Crystal; Space group; Case; Theory; Calculated smallest direct gap [eV]
Mg₂PbSnSe₂Te₂; P3m1, no. 156; -3% (0001) biaxial strain; PBEsol; 1.541
SnKP; P6₃mc, no. 186; -; HSE06@PBE; 1.376